Simulation summary

At the rev-vdW-DF2 level, PH_ads on copper (111) shows a closest P(ads)–Cu(surf) contact of 2.20 Å and a P-H bond length of the adsorbed species of 1.43 Å.